Calculated properties

| crystal | system | method | remark | O 1s XPS peak position on a binding-energy scale zeroed at the adsorbate-free surface's vacuum level and calibrated with one measured line [eV] | O 1s binding energy shift relative to the substrate peak [eV] | ΔBE_initial(O 1s) vs. substrate peak [eV] | final-state component of the O 1s CLS (referenced to the substrate line) [eV] |
|---|---|---|---|---|---|---|---|
| amorphous SiO2 surface with OH at an areal density of 4.1 nm⁻² | surface O atom (bonded to Si, and to Si of the adsorbate; 0.4 Å below the adsorbate-free surface's top heavy atom) beside the adsorbed product of the step O-SiCl3* + H2O → O-SiCl2(OH)* + HCl (earlier: SiCl4 binds at O-H and loses Cl as HCl), coverage 0.69 per nm² | r²SCAN ΔSCF on r²SCAN+rVV10 geometries | its lab check passed, but had no case like this; one small patch, and a learned potential made the glass; the surface is metastable, as it has a lower form; the product may have lower forms | 538.30 | 0.09 | 0.02 | 0.07 |